Relaxed structures from a DFT study of a free-standing (101) film of 8 cation layers cut from polar orthorhombic (Pca21) Hf0.5Zr0.5O2; polar axis c, Hf and Zr in alternate planes, with 1 NH3 taken up on each face per 37 Å² cell

They can include metastable forms, forms that only their symmetry keeps from distorting, and reference structures, such as a clean host or a free molecule. Many lattices were held, and may come from another functional. Learned potentials proposed many of the starting structures, and made any amorphous part.

A film (6 H, 8 Hf, 2 N, 32 O and 8 Zr atoms), relaxed in r2SCAN+rVV10:
56
Lattice="5.0387 0 0 0 7.3042 0 0 0 31.9" pbc="T T F"
H 0.822 1.25 7.007
H 4.814 0.015 7.254
N 0.418 0.65 7.717
H 4.656 2.252 8.484
O 4.566 3.028 9.088
O 2.422 5.695 9.376
Hf 1.305 0.138 9.548
O 2.142 2.111 9.533
Zr 1.165 4.091 9.776
O 5.036 5.869 9.843
Zr 3.604 2.153 11.013
O 0.187 0.964 11.056
O 2.627 0.179 11.259
O 2.495 3.987 11.298
Hf 3.655 5.687 11.296
O 5.009 3.872 11.556
O 2.693 2.111 12.915
O 4.729 6.394 12.878
Zr 1.289 0.333 12.993
O 2.325 5.626 13.123
Hf 1.367 3.736 13.214
O 0.243 2.023 13.65
O 2.366 0.289 14.74
O 0.25 4.523 14.731
Zr 3.685 5.759 14.791
O 2.647 3.696 14.936
Hf 3.701 1.868 14.991
O 4.814 0.093 15.448
O 2.631 5.737 16.547
O 4.784 2.579 16.564
Zr 1.311 3.873 16.658
Hf 1.311 0.007 16.841
O 2.387 1.792 16.76
O 0.225 5.524 17.334
O 2.517 3.826 18.268
Zr 3.7 1.974 18.443
O 0.29 0.702 18.464
O 2.716 7.25 18.627
Hf 3.739 5.411 18.707
O 4.873 3.578 19.092
O 2.577 2.051 20.213
Zr 1.387 0.059 20.326
O 2.24 5.31 20.339
O 4.763 6.032 20.406
Hf 1.171 3.531 20.648
O 0.211 1.536 21.097
O 2.687 0.107 21.959
O 4.783 3.813 21.997
Zr 3.543 5.415 22.114
Hf 3.621 2.012 22.23
O 2.358 3.634 22.381
N 4.523 6.083 23.782
O 4.048 1.713 24.109
H 4.44 6.991 24.233
H 0.181 5.527 24.266
H 4.117 2.255 24.893

A film (6 H, 8 Hf, 2 N, 32 O and 8 Zr atoms), relaxed in r2SCAN+rVV10:
56
Lattice="5.0387 0 0 0 7.3042 0 0 0 31.8" pbc="T T F"
H 0.83 1.243 6.978
H 4.821 0.008 7.221
N 0.423 0.643 7.686
H 4.66 2.241 8.454
O 4.569 3.017 9.058
O 2.424 5.687 9.346
Hf 1.308 0.129 9.518
O 2.145 2.102 9.503
Zr 1.167 4.082 9.747
O -0.001 5.86 9.809
O 0.189 0.953 11.025
Zr 3.607 2.144 10.985
O 2.629 0.171 11.231
O 2.5 3.979 11.268
Hf 3.657 5.679 11.262
O 5.013 3.864 11.525
O 4.736 6.38 12.843
O 2.696 2.103 12.884
Zr 1.29 0.325 12.965
O 2.33 5.619 13.093
Hf 1.373 3.73 13.183
O 0.245 2.017 13.615
O 2.377 0.285 14.709
O 0.257 4.513 14.702
Zr 3.693 5.75 14.754
O 2.655 3.688 14.905
Hf 3.71 1.863 14.959
O 4.83 0.083 15.403
O 4.8 2.566 16.53
O 2.643 5.734 16.511
Zr 1.321 3.868 16.631
O 2.4 1.786 16.732
Hf 1.323 0.002 16.801
O 0.238 5.52 17.3
O 2.542 3.828 18.229
O 0.293 0.683 18.422
Zr 3.717 1.97 18.41
O 2.729 7.244 18.595
Hf 3.756 5.408 18.676
O 4.897 3.575 19.048
O 2.57 2.054 20.17
Zr 1.398 0.055 20.285
O 2.271 5.307 20.313
O 4.785 6.006 20.393
Hf 1.177 3.543 20.622
O 0.203 1.53 21.032
O 2.656 0.115 21.92
O 4.786 3.78 21.972
Zr 3.559 5.417 22.096
Hf 3.626 2.013 22.165
O 2.363 3.641 22.349
O 4.547 6.159 23.59
H 4.572 7.094 23.902
N 4.1 1.582 24.133
H 4.774 2.165 24.618
H 3.434 1.252 24.822

A film (6 H, 8 Hf, 2 N, 32 O and 8 Zr atoms), relaxed in r2SCAN+rVV10:
56
Lattice="5.0387 0 0 0 7.3042 0 0 0 32" pbc="T T F"
H 1.03 0.918 7.008
O 0.706 0.443 7.772
H 4.694 2.226 8.407
H 3.856 3.628 8.519
N 4.581 3.072 8.965
O 2.455 5.661 9.475
Hf 1.337 0.116 9.612
O 2.137 2.118 9.66
Zr 1.172 4.103 9.891
O 0.019 5.857 9.966
O 0.175 0.96 11.088
Zr 3.607 2.147 11.114
O 2.616 0.16 11.34
O 2.522 3.98 11.425
Hf 3.666 5.68 11.41
O 5.022 3.857 11.662
O 2.693 2.083 13.015
O 4.723 6.41 12.984
Zr 1.302 0.325 13.08
O 2.322 5.624 13.228
Hf 1.375 3.721 13.314
O 0.24 2.006 13.739
O 2.353 0.278 14.841
O 0.249 4.514 14.822
Zr 3.684 5.75 14.895
O 2.648 3.682 15.033
Hf 3.7 1.852 15.088
O 4.799 0.085 15.565
O 2.625 5.723 16.645
O 4.779 2.573 16.661
Zr 1.31 3.86 16.754
O 2.383 1.781 16.858
Hf 1.308 7.3 16.943
O 0.219 5.51 17.432
O 2.51 3.814 18.369
Zr 3.696 1.962 18.54
O 0.287 0.692 18.565
O 2.711 7.236 18.725
Hf 3.735 5.397 18.806
O 4.866 3.564 19.194
O 2.574 2.036 20.312
Zr 1.384 0.045 20.429
O 2.235 5.297 20.439
O 4.759 6.02 20.504
Hf 1.169 3.515 20.747
O 0.211 1.522 21.201
O 2.685 0.093 22.059
O 4.781 3.799 22.096
Zr 3.54 5.4 22.212
Hf 3.619 1.998 22.329
O 2.356 3.619 22.479
N 4.516 6.069 23.883
O 4.043 1.701 24.21
H 4.432 6.976 24.333
H 0.174 5.513 24.367
H 4.116 2.245 24.992

A film (6 H, 8 Hf, 2 N, 32 O and 8 Zr atoms), relaxed in r2SCAN+rVV10:
56
Lattice="5.0387 0 0 0 7.3042 0 0 0 31.9" pbc="T T F"
H 1.888 4.694 6.979
H 3.021 3.805 7.78
N 2.266 4.477 7.893
H 2.641 5.359 8.329
O 4.964 2.141 9.442
O 2.78 6.637 9.475
O 2.352 2.058 9.732
Zr 1.102 3.756 9.837
Hf 1.172 0.409 9.985
O 0.277 5.717 10.039
O 2.897 4.203 10.792
Zr 3.632 2.224 11.292
Hf 3.616 6.022 11.267
O 4.87 0.512 11.584
O 2.337 0.391 11.708
O 0.353 3.377 11.691
O 4.849 5.666 13.049
O 2.862 2.781 13.125
O 2.324 5.541 13.217
Zr 1.051 0.074 13.384
Hf 1.077 3.889 13.524
O 0.343 1.909 13.973
O 2.885 0.403 14.466
Zr 3.571 5.729 14.919
Hf 3.591 2.212 15.058
O 4.842 4.057 15.201
O 2.319 3.897 15.325
O 0.372 6.787 15.292
O 4.867 1.893 16.716
O 2.889 6.245 16.774
O 2.34 1.738 16.874
Zr 1.061 3.602 17.019
Hf 1.094 0.056 17.088
O 0.378 5.41 17.649
O 2.871 3.891 18.1
Zr 3.584 1.936 18.596
O 4.882 0.278 18.74
Hf 3.628 5.691 18.714
O 2.379 0.065 18.911
O 0.236 3.115 18.989
O 2.548 2.212 20.379
O 2.277 5.233 20.385
O 4.81 5.656 20.569
Zr 1.174 7.24 20.561
Hf 1.034 3.598 20.825
O 0.112 1.463 21.281
O 2.587 0.037 22.034
O 4.668 3.678 22.235
Zr 3.473 5.345 22.237
Hf 3.473 1.992 22.338
O 2.229 3.674 22.547
O 4.599 6.172 23.607
H 4.538 7.095 23.949
N 3.803 1.482 24.322
H 3.152 0.988 24.921
H 4.361 2.086 24.916
